With BLYP, we obtain for Mg2HgSn [Fm-3m] a lowest optical phonon at the zone centre (negative if imaginary) of 44.16 cm⁻¹.